formula & space group & functional & result \\
\hline
ordered Rb3.5Na0.5ZnO3 & P-1, triclinic & HSE06 & computed least direct gap 3.08 eV; computed band gap with spin-orbit coupling 3.07 eV \\
monoclinic perovskite bismuth scandate & - & GW (G0W0 from r²SCAN) & computed least direct gap 4.40 eV; quasiparticle weight at valence top 0.77; quasiparticle weight at conduction bottom 0.82; computed band gap with spin-orbit coupling 3.96 eV; computed least direct gap with spin-orbit coupling 4.12 eV \\
strontium tetrafluoroborate & C2/m, monoclinic & HSE06 & computed least direct gap 10.88 eV; computed band gap with spin-orbit coupling 10.81 eV \\
MnFe2F8 & I-42m, tetragonal & HSE06 & computed least direct gap 3.48 eV \\